optB86b-vdW gives trigonal Cl2NbSe2Ta [P3m1] a density of 6.71 g/cm³ and an energy above competing phases of 7 meV/atom.

DFT-PBEsol gives BaGe2B2O8 [P-3c1] a density of 4.24 g/cm³.

r2SCAN+rVV10 gives SeBr2 [Pbcn] a density of 4.50 g/cm³, an energy above competing phases of 58 meV/atom and a cohesive energy of 1.96 eV/atom.

DFT-r2SCAN gives tetragonal Ge3IrSr [I4mm] a density of 8.16 g/cm³, an energy above competing phases of -44 meV/atom, a cohesive energy of 4.69 eV/atom and a states at Fermi level of 0.32 per eV per atom.

DFT-r2SCAN predicts that tetragonal AlTc2 [I4/mmm] has a density of 8.87 g/cm³, an energy above competing phases of -112 meV/atom, a cohesive energy of 5.83 eV/atom and a states at Fermi level of 0.57 per eV per atom. When it is measured, the density is 8.895 g/cm³ (X-ray).

DFT-r2SCAN gives trigonal AgH2NaS2 [P3m1] a density of 2.86 g/cm³, an energy above competing phases of 63 meV/atom and a cohesive energy of 2.84 eV/atom.

DFT-r2SCAN predicts that NiS2 [P-4m2] has a density of 3.60 g/cm³, an energy above competing phases of 524 meV/atom, a cohesive energy of 3.43 eV/atom and a states at Fermi level of 1.03 per eV per atom. When NiS2 (pyrite type, Pa-3) is measured, the density is 4.437 g/cm³ (X-ray density).

DFT (LDA) gives Li2HgSn [P4/mmm] a density of 7.91 g/cm³ and a states at Fermi level of 0.28 per eV per atom.

r2SCAN+rVV10 predicts that CaIn2Te4 [R-3m] has a density of 5.09 g/cm³, an energy above competing phases of 41 meV/atom and a cohesive energy of 3.31 eV/atom.

DFT-r2SCAN predicts that rhombohedral bismuth indate (BiInO3) [R3c] has a density of 8.52 g/cm³, an energy above competing phases of 31 meV/atom and a cohesive energy of 4.18 eV/atom.

DFT-r2SCAN predicts that tetragonal CuNa5O2Po [P4/mmm] has a density of 3.69 g/cm³, an energy above competing phases of -12 meV/atom and a cohesive energy of 3.07 eV/atom.

DFT-r2SCAN gives rhombohedral Br6Cs4Mg [R-3c] a density of 3.80 g/cm³, an energy above competing phases of 9 meV/atom and a cohesive energy of 3.09 eV/atom.